Computed values

We ran r2SCAN+D3(BJ)-ATM on cubic In4SbAs3 [#215] and found that its cell volume per atom is 29.8 Å³/atom. When cubic antiperovskite Ca3GeO [#221] is calculated with revPBE+D3(BJ), the formation energy from the elements is -1.68 eV per atom. When trigonal PdAu3In [#156] is calculated with optB88-vdW, the average DOS within approximately ±0.2 eV of the Fermi level is 0.348 states/eV per atom. When a nanosheet of Nb2CS2 (+2% uniaxial strain along a shortest lattice vector) is calculated with LDA, the WF is 5.77 eV. We ran r2SCAN on CsGeI3 [R3m] and found that its conduction-band effective mass is 0.29 mₑ. When tetragonal Rb2Co4Zn2O7 [#136] is calculated with PBE+U, the highest spin magnetic moment among all atomic sites is 2.640 μB. We ran rSCAN on cubic Laves phase HfV2 and found that its average DOS within approximately ±0.2 eV of the Fermi level is 2.159 states/eV per atom. We ran PBEsol on cubic CdS [#216] (+1.5% uniaxial strain along [001]) and found that its E_strain is 0.403 meV per atom and its σ_uniaxial (tensile > 0) is 0.434 GPa. We ran PET-OMat-S (machine-learned potential) on CuZr [R-3m] and found that its cell volume per atom is 18.2 Å³/atom. We ran PBE on tetragonal NbWNiSi6 [#107] (on the lattice of NbWMoSi6) and found that its mean nearest-neighbor separation is 2.561 Å and its mean Ni-site bond distance (CN = 10) is 2.579 Å. When monoclinic Co3Ir2Si10 [#12] is calculated with r2SCAN, the average DOS within approximately ±0.4 eV of the Fermi level is 0.307 states/eV per atom. We ran PBEsol on tetragonal MnFe2Ni9 [#123] (+1% biaxial strain in the (001) plane) and found that its cell length a is 3.531 Å, its length of lattice vector c is 10.37 Å, its crystallographic density Dx is 8.929 g/cm^3, its mean nearest-neighbor separation is 2.459 Å, its d_min(Mn–first shell) is 2.494 Å and its distance from manganese to the furthest atom in its first coordination sphere is 2.496 Å. When orthorhombic VTa2NbO8 [#35] (+2% biaxial strain in the (001) plane) is calculated with LAK, the average DOS within approximately ±0.4 eV of the Fermi level is 0.188 states/eV per atom, the spin polarization near EF is 40.69 % and the highest spin magnetic moment among all atomic sites is 2.243 μB. We ran HSE06 on cubic BaF2 and found that its calculated Eg is 8.55 eV. Experimentally, BaF2 (Fm-3m) has a band gap of 11.0 eV (cubic fluorite). We ran r2SCAN on monoclinic Bi3MnWO9 [#4] and found that its magnetic moment is 0.29 μB/atom. We ran PBEsol on monoclinic Zn2SiMoO7 [#8] (on the lattice of Cd2SiMoO7) and found that its mean nearest-neighbor separation is 1.782 Å and its mean Zn-site bond distance (CN = 6) is 2.326 Å.